Calculated properties

formula	case	functional	remark	result
amorphous In-Ga-Zn oxide (In:Ga:Zn = 1:3:6)	O atom (bonded to 1 Ga and 3 Zn; 2.92 Å from the defect) at an O vacancy (charge 0; the missing O was bonded to 2 Ga and 1 Zn; nearest metals Ga at 1.5 Å, Ga at 1.6 Å, Zn at 2.4 Å, Ga at 3.3 Å and Zn at 3.5 Å)	HSE06 on r2SCAN geometries	such values missed their lab check; a learned potential made the glass	nuclear quadrupole coupling constant C_Q of ¹⁷O 2.95 MHz
amorphous InGaZnO4 with a low mass density of 5.53 g cm⁻³	O atom (bonded to 1 In, 1 Ga and 1 Zn; 3.83 Å from the defect) at interstitial H (charge +1; as a hydroxyl; nearest metals In at 2.5 Å, In at 2.6 Å, Ga at 2.9 Å, In at 3.2 Å and In at 3.5 Å)	HSE06 on r2SCAN geometries	such values missed their lab check; a learned potential made the glass	nuclear quadrupole coupling constant C_Q of ¹⁷O 5.94 MHz
am-Ga2O3	O atom (bonded to 3 Ga; 2.84 Å from the defect) at an O vacancy holding one H (charge +1; as H on metal; the missing O was bonded to 3 Ga; nearest metals Ga at 1.9 Å, Ga at 2.2 Å, Ga at 2.2 Å, Ga at 3.2 Å and Ga at 3.4 Å)	r²SCAN	such values missed their lab check; a learned potential made the glass; the sign means little, as η is near 1	nuclear quadrupole coupling constant C_Q of ¹⁷O 4.70 MHz; η (EFG) 0.90
amorphous In-Zn oxide (In:Zn = 1:5)	O atom (bonded to 1 In and 3 Zn; 3.11 Å from the defect) at an O vacancy (charge +2; the missing O was bonded to 1 In and 3 Zn; nearest metals Zn at 2.0 Å, Zn at 2.2 Å, Zn at 2.5 Å, In at 2.6 Å and In at 3.3 Å)	LAK on r2SCAN geometries	such values missed their lab check; a learned potential made the glass	nuclear quadrupole coupling constant C_Q of ¹⁷O -1.54 MHz
amorphous Ga-Zn-O with Ga:Zn = 1:1	O atom (bonded to 1 Ga and 2 Zn; 2.69 Å from the defect) at an O vacancy holding one H (charge -1; as H on metal; the missing O was bonded to 2 Ga and 1 Zn; nearest metals Ga at 1.4 Å, Ga at 2.0 Å, Zn at 2.0 Å, Ga at 3.3 Å and Ga at 3.5 Å)	LAK on r2SCAN geometries	such values missed their lab check; a learned potential made the glass; metals trap two of the electrons; includes a lasting rearrangement of the glass	nuclear quadrupole coupling constant C_Q of ¹⁷O 4.44 MHz
amorphous In-Ga-O with In:Ga = 2:1	O atom (bonded to 3 In and 1 Ga; 3.92 Å from the defect) at interstitial H (charge -1; as a hydroxyl; nearest metals Ga at 2.5 Å, In at 2.6 Å, In at 2.7 Å, Ga at 2.8 Å and In at 3.5 Å)	LAK on r2SCAN geometries	such values missed their lab check; a learned potential made the glass; it may ionize in a larger cell; metals trap two of the electrons, and in HSE06 such forms are almost never as stable as charge +1	nuclear quadrupole coupling constant C_Q of ¹⁷O -1.98 MHz
amorphous In-Zn-O with In:Zn = 1:2	O atom (bonded to 1 In and 3 Zn; 3.14 Å from the defect) at an O vacancy holding two H (charge +2; as one H on metal and a hydroxyl; the missing O was bonded to 1 In and 3 Zn; nearest metals Zn at 1.7 Å, In at 1.9 Å, Zn at 2.2 Å, Zn at 2.7 Å and In at 3.3 Å)	HSE06 on r2SCAN geometries	such values missed their lab check; a learned potential made the glass	nuclear quadrupole coupling constant C_Q of ¹⁷O -1.55 MHz
amorphous In-Ga-Zn-O (In:Ga:Zn = 3:1:2)	O atom (neighbours Zn at 1.98 Å (which has 5 O), In at 2.06 Å (5 O), In at 2.18 Å (5 O); 3.78 Å from the defect) at an O vacancy with one H 4.4 Å away (charge -1; as H on metal; the missing O was bonded to 3 In; the metals nearest to the vacant site are In at 1.5 Å, In at 2.2 Å, Ga at 2.5 Å, In at 2.7 Å and In at 3.5 Å)	LAK on r2SCAN geometries	such values missed their lab check; a learned potential made the glass; it may ionize in a larger cell; metals trap two of the electrons, and in HSE06 such forms are almost never as stable as charge +1; includes a lasting rearrangement of the glass	nuclear quadrupole coupling constant C_Q of ¹⁷O 4.92 MHz; η (EFG) 0.49
amorphous Ga-Zn-O with Ga:Zn = 2:1	O atom (bonded to 2 Ga and 1 Zn; 2.32 Å from the defect) at an O vacancy with one H 2.3 Å away (charge -1; as H on metal; the missing O was bonded to 2 Ga and 1 Zn; the metals nearest to the vacant site are Zn at 1.2 Å, Ga at 1.7 Å, Ga at 2.5 Å, Ga at 3.0 Å and Ga at 3.1 Å)	LAK on r2SCAN geometries	such values missed their lab check; a learned potential made the glass; metals trap two of the electrons; the sign means little, as η is near 1	nuclear quadrupole coupling constant C_Q of ¹⁷O -4.46 MHz
amorphous In-Ga-O with In:Ga = 1:2	O atom (bonded to 1 In and 2 Ga; 3.80 Å from the defect) at an O vacancy (charge 0; the missing O was bonded to 1 In and 2 Ga; nearest metals Ga at 1.5 Å, In at 1.5 Å, Ga at 2.5 Å, Ga at 3.3 Å and In at 3.4 Å)	r²SCAN	such values missed their lab check; a learned potential made the glass	nuclear quadrupole coupling constant C_Q of ¹⁷O 6.39 MHz; η (EFG) 0.34
amorphous In-Ga-Zn-O (In:Ga:Zn = 1:3:2)	O atom (bonded to 1 Ga and 2 Zn; 2.34 Å from the defect) at interstitial H (charge -1; as H on metal; nearest metals Zn at 1.6 Å, Ga at 1.9 Å, Ga at 2.7 Å, Zn at 2.7 Å and Zn at 3.6 Å)	LAK on r2SCAN geometries	such values missed their lab check; a learned potential made the glass; usually not the lowest form at this charge	nuclear quadrupole coupling constant C_Q of ¹⁷O 5.16 MHz
amorphous In-Ga-Zn-O (In:Ga:Zn = 1:4:1)	O atom (bonded to 1 In and 2 Ga; 3.80 Å from the defect) at an O vacancy (charge 0; the missing O was bonded to 1 In and 2 Ga; nearest metals Ga at 1.3 Å, In at 1.9 Å, Ga at 2.0 Å, Zn at 3.3 Å and Ga at 3.4 Å)	LAK on r2SCAN geometries	such values missed their lab check; a learned potential made the glass	nuclear quadrupole coupling constant C_Q of ¹⁷O 5.80 MHz